Calculated properties

LDA predicts that YFe$_2$SiP (I4mm) has a density of states within about 0.2 eV of the Fermi level of 0.532 states/eV per atom.
WC predicts that Sr$_4$LaZn (P4/mmm) has a density of states within about 0.4 eV of the Fermi level of 1.130 states/eV per atom.
PBEsol predicts that Mn$_5$W (C2/m) has a volume of 11.5 Å³/atom.
LDA predicts that Al$_4$N$_3$P (P3m1) has a density of states within about 0.2 eV of the Fermi level of 0.079 states/eV per atom.
r2SCAN gives LaMnSbO$_6$ (P312) ((10$\bar{1}$0) biaxial strain, ε$_∥$ = -3%, ε$_⊥$ = 0) a net magnetic moment of 0.33 μB/atom.
r2SCAN gives Ta$_3$As (Pm$\bar{3}$n) (fixed V$_3$As cell) (remark: doubtful; without LO-TO splitting) a highest zone-center phonon frequency of 350 cm-1.
LDA gives ZrTaSnS6 (P3m1) a density of states within about 0.2 eV of the Fermi level of 0.275 states/eV per atom.
r2SCAN gives HgInSbS (Cm) a highest zone-centre vibration of the computed cell of 289.6 cm⁻¹.
r2SCAN predicts that Ca$_3$ZnO$_4$ (Cmmm) (-2.4% strain along [001], no Poisson relaxation) has an energy relative to the unstrained cell of 5.352 meV/atom and a uniaxial stress, positive in tension of -5.795 GPa.
Experiment gives NaHSe (phase not stated) a formation enthalpy of -27.8 kcal/mol (298 K). rev-vdW-DF2 predicts that sodium hydrogen selenide (Amm2) has a formation energy of -0.57 eV/atom.
WC predicts that 3R-YCuO$_2$ (biaxially strained by +1.6% in the (0001) plane) has a volume of 15.5 Å³/atom.
rVV10 predicts that MgTl2Se4 (R-3m) has a bulk modulus of 32 GPa.
HSE06 gives Ge$_2$N$_2$S (I4/mmm) (remark: doubtful) a calculated band gap of 0.40 eV.
optB88-vdW gives Sr2IrCuN2 (Pmmm) a formation energy of -0.86 eV/atom.
r²SCAN+D3(BJ) predicts that Ag2GaBS4 (I-4) has a hole mass (harmonic mean over directions) of 0.833 m_e.
r2SCAN predicts that Ba$_2$Lu$_2$O$_5$ (P4/mmm) (biaxially strained by -1.5% in the (001) plane) has a lattice constant a of 4.243 Å, a lattice constant c of 8.451 Å, a density of 7.691 g/cm³, a mean distance to the nearest neighbour of 2.288 Å, a shortest distance from Ba to its first shell of neighbours of 2.774 Å and a longest distance from Ba to its first shell of neighbours of 3.232 Å.
rVV10 predicts that selenium(IV) oxide (Pmc2$_1$) (+3% strain along [010], no Poisson relaxation) has a lowest optical phonon at the zone centre (negative if imaginary) of 27.67 cm⁻¹.
PBEsol gives InMnGaF$_6$ (P312) (biaxially strained by -3% in the (0001) plane) (remark: without LO-TO splitting) a highest zone-center phonon frequency of 492 cm-1.
HSEsol predicts that ordered Sn$_{0.2}$Si$_{0.7}$Ge$_{0.1}$ (Cm) has a calculated band gap of 0.70 eV.
HSE06 predicts that Al$_3$B$_2$As$_5$ (Imm2) has a calculated band gap of 1.24 eV.
r²SCAN+rVV10 predicts that Hg$_6$SeTe$_5$ (Pmm2) has a volume of 33.7 Å³/atom.
PET-OMat-S (machine-learned potential) gives CoPt2Sn (P4/mmm) (remark: not the ground state) a formation energy of -0.23 eV/atom.
PET-MAD-S 1.6 (machine-learned potential) predicts that HfIrCu (Cmcm) (remark: without LO-TO splitting) has a highest zone-center phonon frequency of 233 cm-1.
PET-OMAD-S (machine-learned potential) predicts that AgZrTa (Cmme) has a formation energy of 0.01 eV/atom.